DFT results

compound, system, functional, remark, result
O vacancy with added S near the amorphous Al2O3/amorphous In3GaZn2O8 interface, "a-Al2O3 side of interface 1, d = 0.4 Å", r2SCAN, one site in one model; a lower structure may be missing; not checked against measurements, "energy released on binding a free S atom, with the defect in charge state +2 both before and after 1.07 eV; S binding energy with E_F at midgap of a-In3GaZn2O8 (free-atom reference, positive = bound) 1.07 eV; S binding energy with E_F at the conduction band edge of a-In3GaZn2O8 (free-atom reference, positive = bound) 1.71 eV"
appearance of F⁺ from gaseous PF5 under electron impact (co-products: PF4 + 2 e⁻), -, PBE0-D3(BJ)//ωB97X-D3(BJ), not checked against measurements, thermodynamic energy threshold E_thr at 0 K 22.79 eV
the aqueous cleavage of the Si-O bond of SiF3-OSi(OH)2F (a cluster model of SiO2) by HF, "3 further explicit waters, etchant at 1 mol/L, associative path", B3LYP-D4/C-PCM, this method missed its lab check, increase in Gibbs energy at 25 °C across the pair of points setting the barrier in ωB97M-V 10.1 kJ/mol
gas-phase CO⁺ formation via e⁻ + RuI2(CO) → RuI2 + CO⁺ + 2e⁻, -, CCSD(T)//ωB97X-D3(BJ), not checked against measurements, thermodynamic energy threshold E_thr at 0 K 15.51 eV
amorphous-phase InGaZnO4, "O atom (bonded to 1 In, 2 Ga and 1 Zn; 3.65 Å from the defect) at interstitial H (charge +1; as a hydroxyl; nearest metals In at 2.4 Å, In at 2.6 Å, Ga at 2.9 Å, In at 3.0 Å and Ga at 3.1 Å)", HSE06 on r2SCAN geometries, such values missed their lab check; a learned potential made the glass, ¹⁷O NMR quadrupolar coupling parameter C_Q 2.89 MHz
silicon monovacancy on the mixed lutetium–silicon termination of CrB-type LuSi(001), ideal truncation of the bulk crystal, PBEsol + transition-state theory with r2SCAN vibrations, the same calculation in r2SCAN missed its lab check on pure metals' adatoms; this ideal face wouldn't be stable in equilibrium, "log10 of the defect diffusivity perpendicular to [100] in cm²/s at 300 °C -20.1; base-10 logarithm of the surface mass-transport coefficient δD in cm³ s⁻¹ across [100] at 100 °C, stoichiometric material -51.8; base-10 logarithm of the surface mass-transport coefficient δD in cm³ s⁻¹ across [100] at 300 °C, stoichiometric material -36.8; base-10 logarithm of the surface mass-transport coefficient δD in cm³ s⁻¹ across [100] at 400 °C, stoichiometric material -32.6"
InCl2(OH2) + Cl channel of gas-phase InCl3(OH2) dissociation, -, PBE0-D3(BJ)//ωB97X-D3(BJ), not checked against measurements, energy required to break the bond at T = 0 K 3.77 eV
SnO2 (P42/mnm) with F on 3.12% of the O sites (1.7×10²¹ cm⁻³), "periodic array of neutral dopants, at the undoped r2SCAN lattice, no spin-orbit coupling", r2SCAN, not checked against measurements, rigid-band E_F − E_CBM of the pure host at equal electron concentration 1.580 eV; density of states at the Fermi energy for a rigid-band model of the pristine host with equal electron density 2.3e+21 per eV per cm³
a polycrystalline CsCl-type RuAl interconnect line with a 1 nm nonconducting liner, "trench twice as deep as wide, 295 K, diffuse walls, grain length three times the conductor's width", PBEsol + a Boltzmann-Landauer line model, "not checked against measurements; some of the line model's inputs missed their lab checks; the grain boundaries' resistance may not be converged; a grain boundary is taken without spin, though a magnetic state lies lower; another form of a grain boundary would change it", line resistance per unit length at 12 nm trench width 654 Ω/μm
a 3-layer stack of BN in Ab Bc Cb stacking, "sites lettered from the bottom, anions in capitals", r2SCAN+rVV10, -, vdW gap d_vdW between layers 1 and 2 from the bottom (atomic plane to atomic plane) 3.280 Å; vdW gap d_vdW between layers 2 and 3 from the bottom (atomic plane to atomic plane) 3.291 Å
gaseous AlH2F, -, ωB97M-V//r2SCAN+rVV10, only r2SCAN+rVV10 has a lab check's verdict, "dimer formation energy from two monomers per dimer, negative if bound -1.95 eV"
gas-phase negative ion formation via e⁻ + SiClBr2I → SiBr2I⁻ + Cl, -, CCSD(T)//ωB97X-D3(BJ), not checked against measurements, thermodynamic energy threshold E_thr at 0 K 1.24 eV